First-principles data

Al$_2$AuZr (space group No. 123), Zn on the Al site, 1 out of 16 by r2SCAN -> cell length a 4.174 angstrom, c 3.989 angstrom, ⟨d$_{NN}$⟩ (dopant site, 12-fold coordination) 2.906 angstrom, change in cell volume per atom -0.075 %